Compound	Case	Functional	Remark	Infrared band strength per cell, summed over the two in-plane axes [km/mol]
a-InGaZnO₄ with 6.9 surface OH sites per nm²	band of the O-H stretch of OH bonded to Ga and In (one mode per cell) at the reacting site after the step O-H* + AlMe3 → O-AlMe2* + CH4, 1.2 nm² cell	GGA-PBEsol	not checked against measurements; one small patch, and a learned potential made the glass; the product may have lower forms; rough, from few k-points	23